Calculated properties

The band of the bend of CH bonded to two C and Ru (mixed with the C-C stretch of CH bonded to two C and Ru; the highest in wavenumber of 6 such; 2 modes per cell) at the reacting site before the step O-Ru(C5H5)(CO)2* + H2O → O-Ru(OH)(CO)2* + CpH (earlier: RuCpEt(CO)2 binds at O-H and loses Et as C2H6) on α-cristobalite SiO2(101) with a single-silanol density of 4.9 nm⁻² (cell covering 1.6 square nanometres) was studied in rev-vdW-DF2 (remark: such values missed their lab check in r2SCAN+rVV10), where its intensity-weighted mean harmonic frequency equals 1411 cm-1.